DFT results

perovskite LaLuO3, (110) film at -2% biaxial strain, space group Pnma | PBEsol (remark: not checked against measurements) | strain energy relative to the stress-free cell 22.5 meV per formula unit | mean in-plane stress (positive if tensile) -3.4 GPa